First-principles data

[DD-PBE0 on HSE06 geometries] beta-gallium sesquioxide, In-Be pair (In(Ga)–Be(Ga)), charge 0, spin 1/2, on the Ga site with 4 O at a mean 1.84 Å and the Ga site with 6 O at a mean 2.00 Å, about C1 symmetry, nucleus: O with 1 Be at 1.61 Å and 2 Ga at 1.83 to 1.94 Å, 2.55 Å from the atom with the most spin: ¹⁷O isotropic hyperfine coupling constant = -7.90 MHz, A_dip(¹⁷O) (A∥ = A_iso + 2A_dip) = -8.56 MHz, ¹⁷O CQ = 5.30 MHz, Voronoi atomic spin population ρ = 0.047 electrons
[r2SCAN on HSE06 geometries] monoclinic hafnium(IV) oxide in P2_1/c, no. 14, Zr-Sc pair (Zr(Hf)–Sc(Hf)), charge +1, spin 1, about C1 symmetry, nucleus: O with 3 Hf at 2.04 to 2.21 Å, 2.63 Å from the atom with the most spin (remark: in a test radical the isotropic part was over 25% off the all-electron value): ¹⁷O isotropic hyperfine coupling constant = -10.2 MHz, A_dip(¹⁷O) (A∥ = A_iso + 2A_dip) = -7.67 MHz
[DD-PBE0 on HSE06 geometries] alpha-quartz SiO2 in P3221, As on Si's site next to Ga on Si's site, charge +1, spin 1/2, about C1 symmetry, nucleus: O with 1 Si at 1.70 Å and 1 Ga at 1.94 Å, with the most spin (remark: HSE06, which gave the structure, may spread the hole too far): ¹⁷O isotropic hyperfine coupling constant = -64.5 MHz, A_dip(¹⁷O) (A∥ = A_iso + 2A_dip) = -137 MHz, ¹⁷O CQ = -14.8 MHz, Voronoi atomic spin population ρ = 0.923 electrons
[HSE06] hafnium zirconate in Pc, no. 7, Y-La pair (Y(Hf)–La(Zr)), polar orthorhombic phase, Hf and Zr in alternate (001) planes, charge -1, spin 1/2, about C1 symmetry, nucleus: O with 1 Hf at 2.06 Å, 1 O at 2.08 Å, 1 Zr at 2.13 Å and 1 La at 2.33 Å, with the most spin (remark: this charge is never the stable one): ¹⁷O isotropic hyperfine coupling constant = -56.7 MHz, A_dip(¹⁷O) (A∥ = A_iso + 2A_dip) = -87.0 MHz, ¹⁷O CQ = -9.25 MHz, nuclear quadrupole coupling asymmetry η = 0.35, Voronoi atomic spin population ρ = 0.530 electrons, s-orbital spin population in the atom's PAW sphere = 0.011 electrons
[r2SCAN on HSE06 geometries] anatase (titanium(IV) oxide), substitutional Co impurity at the Ti site (Co(Ti)), charge 0, spin 1/2, about C2v symmetry, nucleus: O with 3 Ti at 1.93 to 1.98 Å, 3.83 Å from the atom with the most spin, mean of 4 alike (remark: a lower, rearranged state exists; in a test radical the isotropic part was over 25% off the all-electron value): ¹⁷O isotropic hyperfine coupling constant = -1.82 MHz, A_dip(¹⁷O) (A∥ = A_iso + 2A_dip) = -1.42 MHz
[r2SCAN on HSE06 geometries] zinc monoxide, Na-N pair (Na(Zn)–N(O)), charge +2, spin 1, about C1 symmetry, nucleus: O with 4 Zn at 1.92 to 1.98 Å, 2.96 Å from the atom with the most spin (remark: in a test radical the isotropic part was over 25% off the all-electron value): ¹⁷O isotropic hyperfine coupling constant = -3.77 MHz, A_dip(¹⁷O) (A∥ = A_iso + 2A_dip) = -1.75 MHz
[HSE06] cubic Y2O3 in Ia-3, Al on Y's site, charge +1, spin 1/2, on the Y site with 6 O at a mean 2.28 Å, about C1 symmetry, nucleus: O with 1 Al at 1.88 Å and 3 Y at 2.40 to 2.54 Å, 2.96 Å from the atom with the most spin: ¹⁷O isotropic hyperfine coupling constant = -2.87 MHz, A_dip(¹⁷O) (A∥ = A_iso + 2A_dip) = -5.74 MHz, ¹⁷O CQ = -2.56 MHz, nuclear quadrupole coupling asymmetry η = 0.75, Voronoi atomic spin population ρ = 0.031 electrons, s-orbital spin population in the atom's PAW sphere = 0.001 electrons
[PBEsol on HSE06 geometries] hafnon (hafnium(IV) silicate), substitutional Cu impurity at the Hf site (Cu(Hf)), charge 0, spin 3/2, about Cs symmetry, nucleus: O with 1 Si at 1.67 Å and 1 Hf at 2.15 Å, 2.88 Å from the atom with the most spin (remark: a lower, rearranged state exists; the ground state is unsure): ¹⁷O isotropic hyperfine coupling constant = -7.76 MHz, A_dip(¹⁷O) (A∥ = A_iso + 2A_dip) = -26.2 MHz, ¹⁷O CQ = -7.51 MHz, Voronoi atomic spin population ρ = 0.505 electrons
[DD-PBE0 on HSE06 geometries] MgO in Fm-3m, N on O's site next to a vacancy of O, charge 0, spin 1/2, about C2v symmetry, nucleus: O with 6 Mg at 2.08 to 2.14 Å, 2.08 Å from the atom with the most spin, mean of 2 alike: ¹⁷O isotropic hyperfine coupling constant = -14.7 MHz, A_dip(¹⁷O) (A∥ = A_iso + 2A_dip) = -2.83 MHz, ¹⁷O CQ = -0.56 MHz, Voronoi atomic spin population ρ = 0.018 electrons
[HSE06] bixbyite diindium trioxide, N-Ga pair (N(O)–Ga(In)), charge +2, spin 1/2, on the In site with 6 O at a mean 2.19 Å, about C1 symmetry, nucleus: O with 1 N at 1.36 Å and 2 In at 2.26 to 2.34 Å, 1.36 Å from the atom with the most spin: ¹⁷O isotropic hyperfine coupling constant = -21.9 MHz, A_dip(¹⁷O) (A∥ = A_iso + 2A_dip) = -38.2 MHz, ¹⁷O CQ = -11.4 MHz, nuclear quadrupole coupling asymmetry η = 0.89, Voronoi atomic spin population ρ = 0.212 electrons, s-orbital spin population in the atom's PAW sphere = 0.004 electrons
[PBEsol on HSE06 geometries] α-Al2O3 in R-3c, C on Al's site next to Ca on Al's site, charge -1, spin 1/2, about C1 symmetry, nucleus: O with 1 C at 1.34 Å, 2 Al at 1.89 to 2.10 Å and 1 Ca at 2.11 Å, 1.34 Å from the atom with the most spin: ¹⁷O isotropic hyperfine coupling constant = -38.3 MHz, A_dip(¹⁷O) (A∥ = A_iso + 2A_dip) = -13.7 MHz, ¹⁷O CQ = -8.29 MHz, Voronoi atomic spin population ρ = 0.077 electrons
[PBEsol on HSE06 geometries] hexagonal germanium(IV) oxide, substitutional Y impurity at the Ge site (Y(Ge)), charge +2, spin 3/2, about C1 symmetry, nucleus: O with 1 Ge at 1.83 Å and 1 Y at 2.27 Å, 2.92 Å from the atom with the most spin (remark: a lower, rearranged state exists; a state with opposed spins is lower; the ground state is unsure): ¹⁷O isotropic hyperfine coupling constant = -7.49 MHz, A_dip(¹⁷O) (A∥ = A_iso + 2A_dip) = -30.2 MHz, ¹⁷O CQ = -8.73 MHz, Voronoi atomic spin population ρ = 0.622 electrons
[r2SCAN on HSE06 geometries] monoclinic zirconium(IV) oxide, substitutional Tc impurity at the Zr site (Tc(Zr)), charge -1, spin 1, about C1 symmetry, nucleus: O with 1 Tc at 2.00 Å and 2 Zr at 2.06 to 2.10 Å, 2.0 Å from the atom with the most spin (remark: in a test radical the isotropic part was over 25% off the all-electron value): ¹⁷O isotropic hyperfine coupling constant = -4.86 MHz, A_dip(¹⁷O) (A∥ = A_iso + 2A_dip) = -3.02 MHz
[DD-PBE0 on HSE06 geometries] tetragonal rutile tin(IV) oxide, substitutional Tc impurity at the Sn site (Tc(Sn)), charge +2, spin 1/2, about D2h symmetry, nucleus: O with 3 Sn at 2.05 to 2.07 Å, 3.62 Å from the atom with the most spin, mean of 4 alike: ¹⁷O isotropic hyperfine coupling constant = -1.02 MHz, A_dip(¹⁷O) (A∥ = A_iso + 2A_dip) = -0.41 MHz, ¹⁷O CQ = 6.72 MHz, Voronoi atomic spin population ρ = 0.001 electrons